First-principles data

- Ga-Zn-O in the amorphous phase (Ga:Zn at. ratio 5:1), Ga atom (bonded to 5 O; 3.94 Å from the defect) at interstitial H (charge +1; as a hydroxyl; nearest metals Ga at 2.3 Å, Zn at 2.3 Å, Ga at 2.7 Å, Ga at 3.0 Å and Ga at 3.6 Å): LAK on r2SCAN geometries (remark: such values missed their lab check; a learned potential made the glass) ⁷¹Ga C_Q -17.3 MHz
- reaction Ir(hfac)(CO)2* → Ir(CO)2* + hfac* on Ir(211) precovered with 7.7 NH per nm², 1.82 nm² cell, hfac: hexafluoroacetylacetonate: harmonic transition-state theory on optB88-vdW//rev-vdW-DF2 (remark: the same calculation in rev-vdW-DF2 missed its lab check on clean surfaces' barriers; an adsorbed state may be short-lived; it may split as it lands; the barrier may be far too high, as the path may not begin at the reactant's lowest pose; DFT didn't follow the whole path; may be too fast, as any rise to the separated fragments isn't counted) log10 of the forward rate constant in s⁻¹ at 200 °C 7.8, log10 of the forward rate constant in s⁻¹ at 300 °C 8.9, log10 of the forward rate constant in s⁻¹ at 400 °C 9.6